When BaO (Fm-3m) is measured, the C44 is 35.5 GPa (single crystal, 293 K, ultrasonic). At the LDA level, rock salt barium oxide shows a second-order elastic constant C33 of 153 GPa, a second-order elastic constant C44 of 33.9 GPa and a second-order elastic constant C66 of 33.9 GPa. As measured, Ce2O3 (P-3m1) has a formation enthalpy of -1796.2 kJ/mol (298 K). At the r2SCAN+U level, trigonal cerium(III) oxide (P-3m1) shows a ΔH_f of -3.8 eV per atom. When ZnS (P63mc) is measured, the band gap is 3.91 eV (2H, 2 K, gap at Gamma). At the evGW0 level, wurtzite zinc sulfide (P63mc) (on the r2SCAN structure) shows a theoretical bandgap energy of 4.0 eV. At the PBE level, cubic perovskite TlMnCl3 (Pm-3m) shows an atomic volume of 26 Å³/atom.